Computed values

[rev-vdW-DF2] Ni(cyclo[CCHCHCHCH]) on Ni₂Al₃(101̄1) (Al termination): shortest Ni-Al distance (adsorbate Ni, surface Al) = 2.32 Å, shortest C-Al distance (adsorbate C, surface Al) = 1.99 Å, longest nickel-carbon bond length in the adsorbate = 2.17 Å, longest intra-adsorbate C-C bond length = 1.45 Å